crystal & space group & system & theory & electron work function [eV] \\
\hline
HfZrCuSi4 & Cmcm & (001) surface, 9.1 Å film & r2SCAN & 4.42 \\
RhPdBi4 & P4/mmm & (101) surface, 15.4 Å film & PBEsol & 4.20 \\
tetragonal CaGa$_{2}$Al$_{2}$ & P4/nmm & (100) slab, film 8.6 angstroms in thickness & PBEsol & 3.99 \\
tetragonal Y$_{2}$Pd$_{2}$In & P4/mbm & (100) slab, film 3.8 angstroms in thickness & HSE06 & 3.21 \\